an extra S atom in amorphous TiSi, in one cell, at the highest saddle of the easiest endless path, with nearby atoms Ti 2.26, Si 2.29, Ti 2.33, Ti 2.39, Ti 2.51, Ti 2.83 Å away, without zero-point energy; RPBE on rescaled r2SCAN geometries (remark: not checked against measurements; a site's energy may be too low, if the glass itself settled; a most stable site has a host atom moved to another place, and a lower one may have been missed; for H in metallic glasses such barriers are mostly above the measured ones; a learned potential made the glass); activation energy of diffusion 2.58 eV
rutile tin dioxide (P42/mnm, tetragonal), N_O–Ga_Sn center, charge -1, spin 1/2, about C2v symmetry, nucleus: O with 2 Sn at 2.03 to 2.04 Å and 1 Ga at 2.04 Å, 2.85 Å from the atom with the most spin, mean of 4 alike; r2SCAN on HSE06 geometries (remark: in a test radical the isotropic part was over 25% off the all-electron value); isotropic ¹⁷O hyperfine coupling a -1.55 MHz; axial ¹⁷O hyperfine coupling b (A∥ = a + 2b) -2.21 MHz
amorphous In-Zn-O with In:Zn = 1:5, O atom (bonded to 1 In and 3 Zn; 3.77 Å from the defect) at interstitial H (charge -1; as a hydroxyl; nearest metals Zn at 2.3 Å, Zn at 2.3 Å, Zn at 2.5 Å, Zn at 2.5 Å and In at 2.6 Å); LAK on r2SCAN geometries (remark: such values missed their lab check; a learned potential made the glass; it may ionize in a larger cell; metals trap two of the electrons, and in HSE06 such forms are almost never as stable as charge +1); quadrupole coupling C_Q of ¹⁷O -1.04 MHz
3C-SiC (F-43m), Mg on Si's site, 3C polytype, charge -1, spin 1/2, about C3v symmetry, nucleus: Si with 4 C at 1.88 to 1.89 Å, 4.59 Å from the atom with the most spin, mean of 3 alike; PBEsol on HSE06 geometries (remark: the isotropic part lacks core polarization); isotropic ²⁹Si hyperfine coupling a -1.73 MHz; axial ²⁹Si hyperfine coupling b (A∥ = a + 2b) -1.19 MHz